BaIn6Zn in P4/mmm | HSE | DOS within ~0.4 eV of EF: 0.266 states/eV per atom
Ti4Ga2CN in P-3m1, V substituting for Ti (next to 3 C), 1 in 16 | r²SCAN+SOC | DOS within ~0.4 eV of EF: 0.391 states/eV per atom
SrHf29Si18 in Cm | GGA-PBEsol | DOS within ~0.4 eV of EF: 0.493 states/eV per atom
CoSb3Zr5 in P63/mcm, Ir atom occupying a Co lattice site, 1 out of 4 | LDA | DOS within ~0.4 eV of EF: 0.717 states/eV per atom
AlAu3Pd4 in I4/mmm, neutral Au vacancy (next to 4 Au and 8 Pd), supercell of 32 atoms | r²SCAN+SOC | DOS within ~0.4 eV of EF: 0.364 states/eV per atom
N6Ta3TiW2 in P3m1 | v2-sregTM | DOS within ~0.4 eV of EF: 0.361 states/eV per atom | near-EF spin polarization: -6.91 % | max. atomic spin moment ms: 0.194 μB
Ag4Ca3Mg7 in C2/m, Pb atom occupying a Mg lattice site (site 4 of 4), 1 out of 21 | HISS | DOS within ~0.4 eV of EF: 0.423 states/eV per atom
Nb2S8SnTi in Cm | rVV10 | DOS within ~0.4 eV of EF: 0.399 states/eV per atom
Ti2Sn in P63/mmc, Si substituting for Sn, 1 in 12 | SG4 | DOS within ~0.4 eV of EF: 0.940 states/eV per atom
O6Rh2Sr in P-31m | optB88-vdW | DOS within ~0.4 eV of EF: 0.757 states/eV per atom | near-EF spin polarization: 0.89 % | max. atomic spin moment ms: 0.230 μB
Fe5Mn3Nb8 in Pm-3m | SCAN | DOS within ~0.4 eV of EF: 0.680 states/eV per atom | near-EF spin polarization: 35.11 % | max. atomic spin moment ms: 1.864 μB
HfZrAs2S2 in C2, neutral Zr-on-Hf antisite, 30-atom cell | r²SCAN | DOS within ~0.4 eV of EF: 0.165 states/eV per atom
Sc3CoCu2 in P4/mmm, Ti substituting for Sc (14-fold site), 1 in 12 | r²SCAN | DOS within ~0.4 eV of EF: 0.617 states/eV per atom | near-EF spin polarization: 8.24 %
RuRhCoAl3 in P4mm | optB88-vdW | DOS within ~0.4 eV of EF: 0.404 states/eV per atom
Al8Ir3Rh3 in Pm | r²SCAN | DOS within ~0.4 eV of EF: 0.386 states/eV per atom | mixing enthalpy with respect to R-3m Ir3Al4 and R-3m Rh3Al4: 14.17 meV per atom
Al12Ru in Im-3, neutral C interstitial, supercell of 26 atoms | r²SCAN | DOS within ~0.4 eV of EF: 0.301 states/eV per atom
C6Nb2Si3W in P3m1, neutral Si vacancy (site 1 of 3), supercell of 48 atoms | r²SCAN | DOS within ~0.4 eV of EF: 0.297 states/eV per atom
copper germanium selenide in Cm, Mn atom occupying a Ge lattice site, 1 out of 5 | BLYP | DOS within ~0.4 eV of EF: 0.280 states/eV per atom | near-EF spin polarization: 22.31 % | M_tot per cell: 3.531 μB | max. atomic spin moment ms: 3.884 μB
Mo4WAl in C2/m | r²SCAN-L | DOS within ~0.4 eV of EF: 0.583 states/eV per atom
Ta3GeN in Cmcm | TM | DOS within ~0.4 eV of EF: 0.431 states/eV per atom
TaNb2Mo3 in Pmma | HSEsol | DOS within ~0.4 eV of EF: 0.636 states/eV per atom
Ga3Ir2Ti3 in P-62m, neutral Ga on the Ti site, supercell of 24 atoms | HSE | DOS within ~0.4 eV of EF: 0.303 states/eV per atom
EuO6Ta2 in P4/mmm | GGA-PBEsol | DOS within ~0.4 eV of EF: 0.985 states/eV per atom | near-EF spin polarization: 91.98 % | max. atomic spin moment ms: 6.638 μB
GeSc4Se3 in I4/mmm, neutral Ge vacancy, supercell of 32 atoms | r²SCAN+D3(BJ) | DOS within ~0.4 eV of EF: 0.501 states/eV per atom
Nb3S6Sn in P6322, Ta atom occupying a Nb lattice site (site 2 of 2), 1 out of 12 | LDA | DOS within ~0.4 eV of EF: 0.341 states/eV per atom
LaO4Sc2 in I41/amd, In atom occupying a Sc lattice site, 1 out of 8 | GGA-PBEsol | DOS within ~0.4 eV of EF: 0.100 states/eV per atom
Ni6Au2Sn9Pb3 in Pm | r²SCAN | DOS within ~0.4 eV of EF: 0.391 states/eV per atom | mixing enthalpy with respect to R-3m Ni3AuSn6 and R-3m Ni3AuPb6: 15.18 meV per atom
Co3Pt5 in P4/mmm | HSE | DOS within ~0.4 eV of EF: 0.367 states/eV per atom | near-EF spin polarization: -21.13 % | max. atomic spin moment ms: 2.479 μB
FeNb2V3 in R-3m | SCAN+rVV10 | DOS within ~0.4 eV of EF: 0.970 states/eV per atom
GeP2Se3Y6 in P-1, neutral P on the Se site (site 2 of 2), supercell of 36 atoms | r²SCAN | DOS within ~0.4 eV of EF: 0.253 states/eV per atom
MgScPt4Si2 in Amm2 | r²SCAN | DOS within ~0.4 eV of EF: 0.284 states/eV per atom
Co3Pd in I4/mmm, Cu atom occupying a Co lattice site (site 2 of 2), Cu doping level: 6.67% | r²SCAN | DOS within ~0.4 eV of EF: 0.763 states/eV per atom | near-EF spin polarization: -68.51 % | M_tot per cell: 28.67 μB | max. atomic spin moment ms: 2.115 μB